{"formula": "Y2Hf2O5S2", "sg": "I4/mmm", "case": "holes", "xc": "r2SCAN with spin–orbit coupling", "thermopower at 900 K for a doping level of 1e+18 cm⁻³ [μV K⁻¹]": 667, "thermopower at 900 K for a doping level of 1e+19 cm⁻³ [μV K⁻¹]": 469, "thermopower at 900 K for a doping level of 1e+20 cm⁻³ [μV K⁻¹]": 274, "thermopower at 900 K for a doping level of 1e+21 cm⁻³ [μV K⁻¹]": 107}
{"formula": "Mg6Sn2Si", "sg": "Immm, no. 71", "case": "p-type carriers", "xc": "r2SCAN with spin–orbit coupling", "remark": "The undoped crystal's own electrons and holes change the coefficient by 10 μV/K or more up to 10¹⁸ per cm³ at 300 K, up to 10¹⁹ at 600 K and up to 10²⁰ at 900 K, and the second set's often at heavier doping and lower temperature too. Those values, of which some even have their sign reversed, hang on the gap, and on giving electrons and holes the same relaxation time. r2SCAN usually makes a gap too narrow. HSE06 gives these bands a gap of 0.26 eV", "thermopower at 900 K for a doping level of 1e+18 cm⁻³ [μV K⁻¹]": -100, "thermopower at 900 K for a doping level of 1e+19 cm⁻³ [μV K⁻¹]": -50, "thermopower at 900 K for a doping level of 1e+20 cm⁻³ [μV K⁻¹]": 186, "thermopower at 900 K for a doping level of 1e+21 cm⁻³ [μV K⁻¹]": 99}
{"formula": "YScN2", "sg": "P4/mmm, no. 123", "case": "electron carriers", "xc": "HSE06 with spin–orbit coupling", "thermopower at 900 K for a doping level of 1e+18 cm⁻³ [μV K⁻¹]": -562, "thermopower at 900 K for a doping level of 1e+19 cm⁻³ [μV K⁻¹]": -398, "thermopower at 900 K for a doping level of 1e+20 cm⁻³ [μV K⁻¹]": -209, "thermopower at 900 K for a doping level of 1e+21 cm⁻³ [μV K⁻¹]": -69}
{"formula": "PdSO3", "sg": "P2_1/m, no. 11", "case": "electron carriers", "xc": "r2SCAN with spin–orbit coupling", "remark": "The undoped crystal's own electrons and holes change the coefficient by 10 μV/K or more up to 10¹⁸ per cm³ at 900 K, and the second set's often at heavier doping and lower temperature too. Those values hang on the gap, and on giving electrons and holes the same relaxation time. r2SCAN usually makes a gap too narrow. HSE06 gives these bands a gap of 2.38 eV", "thermopower at 900 K for a doping level of 1e+18 cm⁻³ [μV K⁻¹]": -594, "thermopower at 900 K for a doping level of 1e+19 cm⁻³ [μV K⁻¹]": -454, "thermopower at 900 K for a doping level of 1e+20 cm⁻³ [μV K⁻¹]": -259, "thermopower at 900 K for a doping level of 1e+21 cm⁻³ [μV K⁻¹]": -102}
{"formula": "ordered Sr0.75Ca0.25S", "sg": "Cmmm, no. 65", "case": "p-type carriers", "xc": "r2SCAN with spin–orbit coupling", "thermopower at 900 K for a doping level of 1e+18 cm⁻³ [μV K⁻¹]": 727, "thermopower at 900 K for a doping level of 1e+19 cm⁻³ [μV K⁻¹]": 529, "thermopower at 900 K for a doping level of 1e+20 cm⁻³ [μV K⁻¹]": 335, "thermopower at 900 K for a doping level of 1e+21 cm⁻³ [μV K⁻¹]": 160}
{"formula": "PbPo", "sg": "Fm-3m", "case": "electrons", "xc": "r2SCAN with spin–orbit coupling", "remark": "The undoped crystal's own electrons and holes change the coefficient by 10 μV/K or more up to 10²⁰ per cm³ at 300 K, up to 10²⁰ at 600 K and up to 10²⁰ at 900 K, and the second set's often at heavier doping and lower temperature too. Those values, of which some even have their sign reversed, hang on the overlap, and on giving electrons and holes the same relaxation time. r2SCAN can close a real gap. HSE06 gives these bands no gap", "thermopower at 900 K for a doping level of 1e+18 cm⁻³ [μV K⁻¹]": 35, "thermopower at 900 K for a doping level of 1e+19 cm⁻³ [μV K⁻¹]": 29, "thermopower at 900 K for a doping level of 1e+20 cm⁻³ [μV K⁻¹]": -27, "thermopower at 900 K for a doping level of 1e+21 cm⁻³ [μV K⁻¹]": -79}
{"formula": "CsYCdSe3", "sg": "Cmcm, no. 63", "case": "electron carriers", "xc": "r2SCAN with spin–orbit coupling", "thermopower at 900 K for a doping level of 1e+18 cm⁻³ [μV K⁻¹]": -675, "thermopower at 900 K for a doping level of 1e+19 cm⁻³ [μV K⁻¹]": -477, "thermopower at 900 K for a doping level of 1e+20 cm⁻³ [μV K⁻¹]": -285, "thermopower at 900 K for a doping level of 1e+21 cm⁻³ [μV K⁻¹]": -122}
{"formula": "monazite-type CaSeO4", "case": "p-type carriers", "xc": "r2SCAN with spin–orbit coupling", "remark": "The holes are so heavy that they may hop rather than move in bands, which the calculation assumes", "thermopower at 900 K for a doping level of 1e+18 cm⁻³ [μV K⁻¹]": 862, "thermopower at 900 K for a doping level of 1e+19 cm⁻³ [μV K⁻¹]": 664, "thermopower at 900 K for a doping level of 1e+20 cm⁻³ [μV K⁻¹]": 466, "thermopower at 900 K for a doping level of 1e+21 cm⁻³ [μV K⁻¹]": 268}
{"formula": "Ba2PtZrO6", "sg": "Fm-3m, no. 225", "case": "electron carriers", "xc": "r2SCAN with spin–orbit coupling", "thermopower at 900 K for a doping level of 1e+18 cm⁻³ [μV K⁻¹]": -727, "thermopower at 900 K for a doping level of 1e+19 cm⁻³ [μV K⁻¹]": -528, "thermopower at 900 K for a doping level of 1e+20 cm⁻³ [μV K⁻¹]": -330, "thermopower at 900 K for a doping level of 1e+21 cm⁻³ [μV K⁻¹]": -136}
{"formula": "Mg6Ge2Si", "sg": "Immm", "case": "holes", "xc": "r2SCAN with spin–orbit coupling", "remark": "The undoped crystal's own electrons and holes change the coefficient by 10 μV/K or more up to 10¹⁹ per cm³ at 600 K and up to 10²⁰ at 900 K, and the second set's often at heavier doping and lower temperature too. Those values, of which some even have their sign reversed, hang on the gap, and on giving electrons and holes the same relaxation time. r2SCAN usually makes a gap too narrow. HSE06 gives these bands a gap of 0.47 eV", "thermopower at 900 K for a doping level of 1e+18 cm⁻³ [μV K⁻¹]": -19, "thermopower at 900 K for a doping level of 1e+19 cm⁻³ [μV K⁻¹]": 146, "thermopower at 900 K for a doping level of 1e+20 cm⁻³ [μV K⁻¹]": 287, "thermopower at 900 K for a doping level of 1e+21 cm⁻³ [μV K⁻¹]": 125}
{"formula": "LaAg2BiO2Se2", "sg": "P4mm", "case": "electrons", "xc": "r2SCAN with spin–orbit coupling", "remark": "The undoped crystal's own electrons and holes change the coefficient by 10 μV/K or more up to 10¹⁸ per cm³ at 600 K and up to 10¹⁹ at 900 K, and the second set's often at heavier doping and lower temperature too. Those values hang on the gap, and on giving electrons and holes the same relaxation time. r2SCAN usually makes a gap too narrow. HSE06 gives these bands a gap of 0.92 eV", "thermopower at 900 K for a doping level of 1e+18 cm⁻³ [μV K⁻¹]": -231, "thermopower at 900 K for a doping level of 1e+19 cm⁻³ [μV K⁻¹]": -245, "thermopower at 900 K for a doping level of 1e+20 cm⁻³ [μV K⁻¹]": -109}
{"formula": "rock-salt NaH", "case": "p-type carriers", "xc": "HSE06 with spin–orbit coupling", "thermopower at 900 K for a doping level of 1e+18 cm⁻³ [μV K⁻¹]": 867, "thermopower at 900 K for a doping level of 1e+19 cm⁻³ [μV K⁻¹]": 669, "thermopower at 900 K for a doping level of 1e+20 cm⁻³ [μV K⁻¹]": 471, "thermopower at 900 K for a doping level of 1e+21 cm⁻³ [μV K⁻¹]": 274}
{"formula": "BiNbO4", "sg": "C2/c, no. 15", "case": "electron carriers", "xc": "HSE06 with spin–orbit coupling", "thermopower at 900 K for a doping level of 1e+18 cm⁻³ [μV K⁻¹]": -806, "thermopower at 900 K for a doping level of 1e+19 cm⁻³ [μV K⁻¹]": -608, "thermopower at 900 K for a doping level of 1e+20 cm⁻³ [μV K⁻¹]": -410, "thermopower at 900 K for a doping level of 1e+21 cm⁻³ [μV K⁻¹]": -218}
{"formula": "K2Au2P2Se6", "sg": "C2/m, no. 12", "case": "electron carriers", "xc": "r2SCAN with spin–orbit coupling", "thermopower at 900 K for a doping level of 1e+18 cm⁻³ [μV K⁻¹]": -601, "thermopower at 900 K for a doping level of 1e+19 cm⁻³ [μV K⁻¹]": -407, "thermopower at 900 K for a doping level of 1e+20 cm⁻³ [μV K⁻¹]": -220, "thermopower at 900 K for a doping level of 1e+21 cm⁻³ [μV K⁻¹]": -76}
{"formula": "SrIn2P2", "sg": "P6_3/mmc, no. 194", "case": "p-type carriers", "xc": "HSE06 with spin–orbit coupling", "thermopower at 900 K for a doping level of 1e+18 cm⁻³ [μV K⁻¹]": 478, "thermopower at 900 K for a doping level of 1e+19 cm⁻³ [μV K⁻¹]": 285, "thermopower at 900 K for a doping level of 1e+20 cm⁻³ [μV K⁻¹]": 115}
{"formula": "In5As3Se3", "sg": "Pmm2", "case": "holes", "xc": "HSE06 with spin–orbit coupling", "thermopower at 900 K for a doping level of 1e+18 cm⁻³ [μV K⁻¹]": 467, "thermopower at 900 K for a doping level of 1e+19 cm⁻³ [μV K⁻¹]": 469, "thermopower at 900 K for a doping level of 1e+20 cm⁻³ [μV K⁻¹]": 277, "thermopower at 900 K for a doping level of 1e+21 cm⁻³ [μV K⁻¹]": 105}
{"formula": "NbSe2Cl2", "sg": "P-1", "case": "electrons", "xc": "HSE06 with spin–orbit coupling", "thermopower at 900 K for a doping level of 1e+18 cm⁻³ [μV K⁻¹]": -751, "thermopower at 900 K for a doping level of 1e+19 cm⁻³ [μV K⁻¹]": -552, "thermopower at 900 K for a doping level of 1e+20 cm⁻³ [μV K⁻¹]": -354, "thermopower at 900 K for a doping level of 1e+21 cm⁻³ [μV K⁻¹]": -152}
{"formula": "ordered Mg0.8Zn0.2O", "sg": "C2/m, no. 12", "case": "p-type carriers", "xc": "r2SCAN with spin–orbit coupling", "thermopower at 900 K for a doping level of 1e+18 cm⁻³ [μV K⁻¹]": 845, "thermopower at 900 K for a doping level of 1e+19 cm⁻³ [μV K⁻¹]": 647, "thermopower at 900 K for a doping level of 1e+20 cm⁻³ [μV K⁻¹]": 449, "thermopower at 900 K for a doping level of 1e+21 cm⁻³ [μV K⁻¹]": 253}
{"formula": "AlAsO4", "sg": "P3_121, no. 152", "case": "electron carriers", "xc": "r2SCAN with spin–orbit coupling", "thermopower at 900 K for a doping level of 1e+18 cm⁻³ [μV K⁻¹]": -548, "thermopower at 900 K for a doping level of 1e+19 cm⁻³ [μV K⁻¹]": -352, "thermopower at 900 K for a doping level of 1e+20 cm⁻³ [μV K⁻¹]": -168}
{"formula": "K3LuV2O8", "sg": "P-3m1, no. 164", "case": "electron carriers", "xc": "HSE06 with spin–orbit coupling", "thermopower at 900 K for a doping level of 1e+18 cm⁻³ [μV K⁻¹]": -766, "thermopower at 900 K for a doping level of 1e+19 cm⁻³ [μV K⁻¹]": -568, "thermopower at 900 K for a doping level of 1e+20 cm⁻³ [μV K⁻¹]": -371, "thermopower at 900 K for a doping level of 1e+21 cm⁻³ [μV K⁻¹]": -182}
{"formula": "Mg7SiN6", "sg": "Ibam, no. 72", "case": "p-type carriers", "xc": "HSE06 with spin–orbit coupling", "thermopower at 900 K for a doping level of 1e+18 cm⁻³ [μV K⁻¹]": 743, "thermopower at 900 K for a doping level of 1e+19 cm⁻³ [μV K⁻¹]": 545, "thermopower at 900 K for a doping level of 1e+20 cm⁻³ [μV K⁻¹]": 351, "thermopower at 900 K for a doping level of 1e+21 cm⁻³ [μV K⁻¹]": 180}
{"formula": "YAG (Y3Al5O12)", "sg": "Ia-3d", "case": "electrons", "xc": "HSE06", "thermopower at 900 K for a doping level of 1e+18 cm⁻³ [μV K⁻¹]": -641, "thermopower at 900 K for a doping level of 1e+19 cm⁻³ [μV K⁻¹]": -443, "thermopower at 900 K for a doping level of 1e+20 cm⁻³ [μV K⁻¹]": -249, "thermopower at 900 K for a doping level of 1e+21 cm⁻³ [μV K⁻¹]": -69}
{"formula": "Ti3GaC2 MAX phase", "case": "p-type carriers", "xc": "r2SCAN with spin–orbit coupling", "remark": "The undoped crystal's own electrons and holes change the coefficient by 10 μV/K or more up to 10²¹ per cm³ at 300 K, up to 10²¹ at 600 K and up to 10²¹ at 900 K, and the second set's often at heavier doping and lower temperature too. Those values hang on the overlap, and on giving electrons and holes the same relaxation time. r2SCAN can close a real gap. HSE06 gives these bands no gap", "thermopower at 900 K for a doping level of 1e+18 cm⁻³ [μV K⁻¹]": 26, "thermopower at 900 K for a doping level of 1e+19 cm⁻³ [μV K⁻¹]": 26, "thermopower at 900 K for a doping level of 1e+20 cm⁻³ [μV K⁻¹]": 26, "thermopower at 900 K for a doping level of 1e+21 cm⁻³ [μV K⁻¹]": 25}
{"formula": "BaZrO3", "sg": "Imma", "case": "holes", "xc": "HSE06 with spin–orbit coupling", "thermopower at 900 K for a doping level of 1e+18 cm⁻³ [μV K⁻¹]": 848, "thermopower at 900 K for a doping level of 1e+19 cm⁻³ [μV K⁻¹]": 650, "thermopower at 900 K for a doping level of 1e+20 cm⁻³ [μV K⁻¹]": 451, "thermopower at 900 K for a doping level of 1e+21 cm⁻³ [μV K⁻¹]": 253}
{"formula": "CaLu2O4", "sg": "Fd-3m", "case": "electrons", "xc": "r2SCAN with spin–orbit coupling", "thermopower at 900 K for a doping level of 1e+18 cm⁻³ [μV K⁻¹]": -528, "thermopower at 900 K for a doping level of 1e+19 cm⁻³ [μV K⁻¹]": -332, "thermopower at 900 K for a doping level of 1e+20 cm⁻³ [μV K⁻¹]": -156}
{"formula": "MgSnO3", "sg": "R3c, no. 161", "case": "p-type carriers", "xc": "r2SCAN with spin–orbit coupling", "thermopower at 900 K for a doping level of 1e+18 cm⁻³ [μV K⁻¹]": 893, "thermopower at 900 K for a doping level of 1e+19 cm⁻³ [μV K⁻¹]": 694, "thermopower at 900 K for a doping level of 1e+20 cm⁻³ [μV K⁻¹]": 496, "thermopower at 900 K for a doping level of 1e+21 cm⁻³ [μV K⁻¹]": 299}
{"formula": "Ag6SiO4(SO4)", "sg": "I4_1/amd, no. 141", "case": "p-type carriers", "xc": "r2SCAN with spin–orbit coupling", "remark": "The undoped crystal's own electrons and holes change the coefficient by 10 μV/K or more up to 10¹⁹ per cm³ at 300 K, up to 10²⁰ at 600 K and up to 10²⁰ at 900 K, and the second set's often at heavier doping and lower temperature too. Those values, of which some even have their sign reversed, hang on the gap, and on giving electrons and holes the same relaxation time. r2SCAN usually makes a gap too narrow. HSE06 gives these bands a gap of 0.90 eV", "thermopower at 900 K for a doping level of 1e+18 cm⁻³ [μV K⁻¹]": -91, "thermopower at 900 K for a doping level of 1e+19 cm⁻³ [μV K⁻¹]": -82, "thermopower at 900 K for a doping level of 1e+20 cm⁻³ [μV K⁻¹]": 16, "thermopower at 900 K for a doping level of 1e+21 cm⁻³ [μV K⁻¹]": 82}
{"formula": "Rb2KYF6", "sg": "P21/c", "case": "electrons", "xc": "r2SCAN with spin–orbit coupling", "thermopower at 900 K for a doping level of 1e+18 cm⁻³ [μV K⁻¹]": -558, "thermopower at 900 K for a doping level of 1e+19 cm⁻³ [μV K⁻¹]": -360, "thermopower at 900 K for a doping level of 1e+20 cm⁻³ [μV K⁻¹]": -175}
{"formula": "Ba3CaGe2", "sg": "Ibam", "case": "electrons", "xc": "HSE06 with spin–orbit coupling", "thermopower at 900 K for a doping level of 1e+18 cm⁻³ [μV K⁻¹]": -99, "thermopower at 900 K for a doping level of 1e+19 cm⁻³ [μV K⁻¹]": -217, "thermopower at 900 K for a doping level of 1e+20 cm⁻³ [μV K⁻¹]": -156, "thermopower at 900 K for a doping level of 1e+21 cm⁻³ [μV K⁻¹]": -94}
{"formula": "RbAlAs2O7", "sg": "P-1, no. 2", "case": "electron carriers", "xc": "HSE06 with spin–orbit coupling", "thermopower at 900 K for a doping level of 1e+18 cm⁻³ [μV K⁻¹]": -542, "thermopower at 900 K for a doping level of 1e+19 cm⁻³ [μV K⁻¹]": -346, "thermopower at 900 K for a doping level of 1e+20 cm⁻³ [μV K⁻¹]": -163}
{"formula": "SrGe2", "sg": "P-3m1, no. 164", "case": "electron carriers", "xc": "HSE06 with spin–orbit coupling", "thermopower at 900 K for a doping level of 1e+18 cm⁻³ [μV K⁻¹]": -41, "thermopower at 900 K for a doping level of 1e+19 cm⁻³ [μV K⁻¹]": -42, "thermopower at 900 K for a doping level of 1e+20 cm⁻³ [μV K⁻¹]": -51, "thermopower at 900 K for a doping level of 1e+21 cm⁻³ [μV K⁻¹]": -73}
{"formula": "Bi2OS2", "sg": "Cmc2_1, no. 36", "case": "p-type carriers", "xc": "HSE06 with spin–orbit coupling", "thermopower at 900 K for a doping level of 1e+18 cm⁻³ [μV K⁻¹]": 645, "thermopower at 900 K for a doping level of 1e+19 cm⁻³ [μV K⁻¹]": 449, "thermopower at 900 K for a doping level of 1e+20 cm⁻³ [μV K⁻¹]": 257, "thermopower at 900 K for a doping level of 1e+21 cm⁻³ [μV K⁻¹]": 103}